Calculated properties

With PBEsol+DMFT, we obtain for a substitutional Cr impurity at the Al site in double perovskite strontium aluminum niobate (1 in 4) a largest long-lived d-shell local moment in the paramagnetic state of 2.851 μ_B and a max. instantaneous d moment of 3.019 μ_B.
Calculations on a slab model of the (100) surface of TiPd2Sn (about 8 Å thick ({110} on the underlying tetragonal axes), with Rh for the outermost Pd) with DFT-HSE06 (remark: doubtful) yield a work function φ of 4.00 eV.
With vdW-DF3-opt1, we obtain for a (11-20)-oriented ordered PbS0.2Te0.8 surface in R-3m (9.0 Å film) an electron affinity of 3.94 eV.
Calculations on CoPt2Ni3 in P-3m1 with DFT-PBEsol yield a formation enthalpy of 0.03 eV/atom.
With DFT-PBEsol, we obtain for the (11-20) surface of Hf4ZnAlN2 in P-6m2 (6.4 Å film) a surface energy of 2.14 J m-2.
With SevenNet-0+D3(BJ) (machine-learned potential), we obtain for MgZnSiO4 in Cm a VRH shear modulus G of 32.86 GPa, an E_VRH of 89.42 GPa, a ν_VRH of 0.360, an aggregate compressional wave velocity VP of 6.267 km s⁻¹, a polycrystalline transverse sound velocity of 2.927 km s⁻¹ and a θD from the mean sound velocity of 438.0 K.
With DFT-PBEsol, we obtain for a substitutional Co impurity at the Ni site in L21 VNi2Al (1 in 16) an energy of substitution of 0.04 eV.
Calculations on the (110) surface of radium telluride (RaTe) in Fm-3m (12.6 Å film) with DFT-HSE06 yield an ionization potential of 4.22 eV.
Calculations on InAl2P2As in I-4m2 with SevenNet-l3i5 (machine-learned potential) yield a bulk modulus K of 69 GPa.
With HSE06+D3(BJ), we obtain for a nanosheet of NbV3Te8 in R-3m (2 layers) a calculated band gap of 0.00 eV.
With DFT-r2SCAN, we obtain for a substitutional S impurity at the O site (next to 2 Bi and 1 In) in InBiO4 in Cmmm (1 in 16) an a-axis lattice constant of 6.798 Å, a cell parameter along the b axis of 7.345 Å, a c of 3.375 Å, an average nearest-neighbor distance at the 3-coordinate dopant site of 2.473 Å and a relative variation of the volume per atom of 5.047 %.
Calculations on a neutral Ni vacancy (site 1 of 3) in Ba6Ni5O15 in R32 (26-atom cell) with DFT-r2SCAN yield an average outward movement of the atoms coordinating the defect site of 0.203 Å and a maximum displacement of a host atom from its unrelaxed position of 0.254 Å.
With DFT-HSE06, we obtain for a substitutional Br impurity at the Te site (site 2 of 2) in La4AsTe3 in Cmmm (1 in 12) an electronic density of states near the Fermi level (within about 0.4 eV) of 0.425 states/eV per atom.
Calculations on a (10-10)-oriented CaPb2Te3 surface in P-3m1 (11.8 Å film) with DFT-HSE06 yield a calculated minimum direct band gap of 1.419 eV.
With DFT-HSE06, we obtain for the (001) surface of Ti2VCN2 in I4/mmm (12.7 Å film) a work function φ of 2.93 eV.
Calculations on Ba3PbV2O8 in Amm2 with DFT-r2SCAN yield an average distance from Pb to its 9 nearest neighbors of 2.727 Å.
With mBEEF, we obtain for a neutral La vacancy (7-fold site) in La3Pt3Ge in P-1 (28-atom cell, from the pure elements) (remark: doubtful: it includes the strain energy of another functional's geometry) a formation energy E_f of 3.06 eV.
Calculations on a substitutional Re impurity at the Ti site in ramsdellite titania (1 in 8) with DFT-r2SCAN yield an energy of substitution of 5.81 eV.
Calculations on a neutral Li vacancy in CsLiMgS2 in I-4m2 (25-atom cell) with optPBE-vdW yield a net spin magnetic moment per cell of 0.999 μ_B and a highest spin moment of any atom of 0.108 μ_B.
Calculations on neutral antisite Al on the Pd sublattice in Ca2Pt3PdAl4 in P-4m2 (40-atom cell) with DFT-PBEsol yield an electronic density of states near the Fermi level (within about 0.4 eV) of 0.493 states/eV per atom.
Calculations on a substitutional Zn impurity at the Ge site (9-fold site) in LaNi6Ge4 in P-6m2 (1 in 12) with optB88-vdW yield an electronic density of states near the Fermi level (within about 0.4 eV) of 0.589 states/eV per atom.
With DFT-r2SCAN, we obtain for a substitutional Cd impurity at the Al site in δ-lithium metaaluminate (1 in 10) an energy of substitution of 8.37 eV.
With DFT-r2SCAN, we obtain for the (11-20) surface of Mg2LaAu4Zn in R-3m (6.8 Å film) a work function φ of 3.89 eV.
Calculations on a neutral vacant Si site (site 2 of 2) in BaSr2Mn2Si4O14 in C2 (46-atom cell) with DFT-HSE06 (remark: doubtful) yield a calculated maximum gap around the Fermi energy of 2.019 eV, a calculated highest occupied to lowest unoccupied eigenvalue gap of 2.019 eV, a net spin magnetic moment per cell of 12 μ_B and a highest spin moment of any atom of 3.455 μ_B.